We ran r²SCAN on an O atom (bonded to 1 In, 1 Ga and 2 Zn; 3.17 Å from the defect) at interstitial H (charge -1; as H on metal; nearest metals In at 1.9 Å, In at 2.0 Å, Zn at 2.3 Å, Zn at 2.8 Å and In at 3.2 Å) in a-In–Ga–Zn–O with cation ratio In:Ga:Zn = 3:1:2 (remark: not checked against measurements; a learned potential made the glass; usually not the lowest form at this charge; without the cell's charged background, about 0.2 eV higher per unit of positive charge; with the core hole its sign may differ) and found that its ΔEB(O 1s, initial state) with respect to the pristine-film O average is 0.29 eV and its O 1s binding energy shift without final-state effects, relative to the same atom in the absence of the defect is -0.07 eV.
We ran r²SCAN on an O atom (bonded to 1 In and 2 Ga; 2.96 Å from the defect) at an O vacancy (charge 0; the missing O was bonded to 1 In and 2 Ga; nearest metals Ga at 1.7 Å, Ga at 2.0 Å, In at 2.4 Å, In at 2.9 Å and Ga at 3.7 Å) in amorphous InGaO_x (In/Ga = 2/1) (remark: not checked against measurements; a learned potential made the glass; it may ionize in a larger cell; with the core hole its sign may differ) and found that its ΔEB(O 1s, initial state) with respect to the pristine-film O average is 0.68 eV and its O 1s binding energy shift without final-state effects, relative to the same atom in the absence of the defect is 0.14 eV.
We ran r²SCAN on an O atom (bonded to 4 Zn; 3.94 Å from the defect) at an O vacancy (charge +2; the missing O was bonded to 4 Zn; nearest metals Zn at 2.2 Å, Zn at 2.4 Å, Zn at 2.5 Å, Zn at 2.8 Å and Zn at 3.5 Å) in amorphous InZnO_x (In/Zn = 1/3) (remark: not checked against measurements; a learned potential made the glass; without the cell's charged background, about 0.2 eV higher per unit of positive charge; with the core hole its sign may differ) and found that its ΔEB(O 1s, initial state) with respect to the pristine-film O average is 0.20 eV and its O 1s binding energy shift without final-state effects, relative to the same atom in the absence of the defect is 0.19 eV.
When an O atom (neighbours Ga at 2.04 Å (which has 5 O), In at 2.14 Å (5 O), Zn at 2.18 Å (4 O), In at 2.29 Å (6 O); 2.96 Å from the defect) at an O vacancy (charge +2; the missing O was bonded to 4 In; nearest metals In at 2.2 Å, In at 2.6 Å, In at 2.7 Å, In at 3.1 Å and In at 3.6 Å) in a-In–Ga–Zn–O with cation ratio In:Ga:Zn = 3:1:1 is calculated with r²SCAN (remark: not checked against measurements; a learned potential made the glass; without the cell's charged background, about 0.2 eV higher per unit of positive charge; with the core hole its sign may differ), the ΔEB(O 1s, initial state) with respect to the pristine-film O average is 0.66 eV and the O 1s binding energy shift without final-state effects, relative to the same atom in the absence of the defect is 0.92 eV.
We ran r²SCAN on an O atom (bonded to 2 Ga and 1 Zn; 2.91 Å from the defect) at an O vacancy (charge +2; the missing O was bonded to 2 Ga and 1 Zn; nearest metals Ga at 2.0 Å, Zn at 2.5 Å, Zn at 3.1 Å, Ga at 3.2 Å and Zn at 3.4 Å) in a-In–Ga–Zn–O with cation ratio In:Ga:Zn = 1:3:6 (remark: not checked against measurements; a learned potential made the glass; includes a lasting rearrangement of the glass; without the cell's charged background, about 0.2 eV higher per unit of positive charge; with the core hole its sign may differ) and found that its ΔEB(O 1s, initial state) with respect to the pristine-film O average is 0.06 eV and its O 1s binding energy shift without final-state effects, relative to the same atom in the absence of the defect is 0.23 eV.
When interstitial H (charge -1; with two electrons trapped on metals) in amorphous In-Ga oxide (In:Ga = 1:5) is calculated with r²SCAN (remark: not checked against measurements; a learned potential made the glass; without the cell's charged background, about 0.2 eV higher per unit of positive charge; with the core hole its sign may differ; some sites may ionize in a larger cell; some sites aren't minima in HSE06; most sites include a lasting rearrangement of the glass; most sites are probably less stable than at charge +1), the O 1s core-level shift ΔEB in the initial-state approximation, averaged over O within 4 Å of the defect excluding hydroxyl groups and referenced to those atoms without the defect (mean value for 33 sites) is -0.07 eV, the initial-state O 1s binding energy shift (averaged over non-hydroxyl O within 4 Å of the defect, relative to the same atoms in the defect-free structure, minimum of 33 sites) is -0.30 eV and the highest of 33 per-site averages of the initial-state O 1s XPS binding energy shift for non-hydroxyl oxygen within 4 Å of the defect, with respect to the same atoms in its absence is 0.15 eV.
We ran r²SCAN on an O atom (neighbours Ga at 1.83 Å (which has 4 O), Ga at 1.85 Å (4 O), Zn at 1.98 Å (4 O)) in amorphous GaZnO_x (Ga/Zn = 2/1) (quenched structure 6, no defects) (remark: not checked against measurements; a learned potential made the glass) and found that its ΔEB(O 1s, initial state) with respect to the pristine-film O average is 0.04 eV.
We ran r²SCAN on an O atom (bonded to 1 In, 1 Ga and 1 Zn; 2.78 Å from the defect) at an O vacancy (charge 0; the missing O was bonded to 2 Ga and 1 Zn; nearest metals Ga at 1.7 Å, Ga at 1.7 Å, Zn at 2.8 Å, Ga at 3.2 Å and Ga at 3.3 Å) in amorphous In-Ga-Zn oxide (In:Ga:Zn = 1:3:2) (remark: not checked against measurements; a learned potential made the glass; with the core hole its sign may differ) and found that its ΔEB(O 1s, initial state) with respect to the pristine-film O average is -0.04 eV and its O 1s binding energy shift without final-state effects, relative to the same atom in the absence of the defect is 0.02 eV.
We ran r²SCAN on an O atom (bonded to 3 In and 1 Zn; 3.09 Å from the defect) at an O vacancy (charge 0; the missing O was bonded to 1 In and 3 Zn; nearest metals Zn at 1.7 Å, Zn at 1.8 Å, In at 2.2 Å, Zn at 2.7 Å and In at 3.0 Å) in amorphous InZnO_x (In/Zn = 1/2) (remark: not checked against measurements; a learned potential made the glass; it may ionize in a larger cell; includes a lasting rearrangement of the glass; with the core hole its sign may differ) and found that its ΔEB(O 1s, initial state) with respect to the pristine-film O average is 0.09 eV and its O 1s binding energy shift without final-state effects, relative to the same atom in the absence of the defect is 0.16 eV.
When an O atom (bonded to 1 In and 2 Ga; 2.68 Å from the defect) at interstitial H (charge +1; as a hydroxyl; nearest metals Ga at 2.4 Å, Zn at 2.5 Å, Ga at 2.8 Å, Zn at 2.9 Å and Ga at 3.1 Å) in a-In–Ga–Zn–O with cation ratio In:Ga:Zn = 3:2:1 is calculated with r²SCAN (remark: not checked against measurements; a learned potential made the glass; without the cell's charged background, about 0.2 eV higher per unit of positive charge; with the core hole its sign may differ), the ΔEB(O 1s, initial state) with respect to the pristine-film O average is 0.07 eV and the O 1s binding energy shift without final-state effects, relative to the same atom in the absence of the defect is 0.01 eV.
We ran r²SCAN on an O atom (bonded to 2 In and 2 Zn; 3.20 Å from the defect) at an O vacancy holding two H (charge 0; as two H on metals; the missing O was bonded to 4 In; nearest metals In at 2.1 Å, In at 2.3 Å, In at 2.4 Å, In at 2.8 Å and Zn at 3.7 Å) in amorphous InZnO_x (In/Zn = 2/1) (remark: not checked against measurements; a learned potential made the glass; with the core hole its sign may differ) and found that its ΔEB(O 1s, initial state) with respect to the pristine-film O average is 0.54 eV and its O 1s binding energy shift without final-state effects, relative to the same atom in the absence of the defect is -0.09 eV.
We ran r²SCAN on an O atom (of a hydroxyl; neighbours Ga at 1.85 Å (which has 4 O), In at 2.15 Å (6 O); H at 0.974 Å; 0.97 Å from the defect) at interstitial H (charge +1; as a hydroxyl; nearest metals Ga at 2.4 Å, In at 2.6 Å, In at 2.7 Å, In at 3.0 Å and Ga at 3.1 Å) in amorphous In-Ga oxide (In:Ga = 1:2) (remark: not checked against measurements; a learned potential made the glass; without the cell's charged background, about 0.2 eV higher per unit of positive charge; with the core hole its sign may differ) and found that its ΔEB(O 1s, initial state) with respect to the pristine-film O average is 1.06 eV and its O 1s binding energy shift without final-state effects, relative to the same atom in the absence of the defect is 1.39 eV.
When an O atom (bonded to 4 Zn; 3.77 Å from the defect) at an O vacancy (charge 0; the missing O was bonded to 2 Ga and 1 Zn; nearest metals Ga at 1.6 Å, Ga at 1.8 Å, Zn at 2.5 Å, Zn at 3.0 Å and Zn at 3.4 Å) in amorphous GaZnO_x (Ga/Zn = 1/5) is calculated with r²SCAN (remark: not checked against measurements; a learned potential made the glass; with the core hole its sign may differ), the ΔEB(O 1s, initial state) with respect to the pristine-film O average is -0.19 eV and the O 1s binding energy shift without final-state effects, relative to the same atom in the absence of the defect is 0.00 eV.
We ran r²SCAN on an O atom (bonded to 4 Zn; 3.58 Å from the defect) at an O vacancy (charge +2; the missing O was bonded to 1 Ga and 2 Zn; nearest metals Ga at 2.3 Å, Zn at 2.4 Å, Zn at 2.9 Å, Ga at 2.9 Å and Ga at 3.1 Å) in amorphous GaZnO_x (Ga/Zn = 1/1) (remark: not checked against measurements; a learned potential made the glass; without the cell's charged background, about 0.2 eV higher per unit of positive charge; with the core hole its sign may differ) and found that its ΔEB(O 1s, initial state) with respect to the pristine-film O average is 0.75 eV and its O 1s binding energy shift without final-state effects, relative to the same atom in the absence of the defect is 0.33 eV.
We ran r²SCAN on an O atom (bonded to 4 In; 3.02 Å from the defect) at an O vacancy (charge 0; the missing O was bonded to 2 In and 1 Zn; nearest metals In at 1.2 Å, In at 2.1 Å, Zn at 2.2 Å, Zn at 3.1 Å and In at 3.4 Å) in amorphous InZnO_x (In/Zn = 5/1) (remark: not checked against measurements; a learned potential made the glass; with the core hole its sign may differ) and found that its ΔEB(O 1s, initial state) with respect to the pristine-film O average is 0.57 eV and its O 1s binding energy shift without final-state effects, relative to the same atom in the absence of the defect is 0.01 eV.
When an O atom (bonded to 2 Ga and 1 Zn; to 3 Ga without the defect; 1.51 Å from the defect) at an O vacancy (charge +2; the missing O was bonded to 1 Ga and 2 Zn; nearest metals Zn at 1.8 Å, Ga at 1.9 Å, Zn at 2.2 Å, Ga at 3.1 Å and Zn at 3.4 Å) in amorphous Ga-Zn oxide (Ga:Zn = 1:2) is calculated with r²SCAN (remark: not checked against measurements; a learned potential made the glass; includes a lasting rearrangement of the glass; without the cell's charged background, about 0.2 eV higher per unit of positive charge; with the core hole its sign may differ), the ΔEB(O 1s, initial state) with respect to the pristine-film O average is 0.55 eV and the O 1s binding energy shift without final-state effects, relative to the same atom in the absence of the defect is -0.12 eV.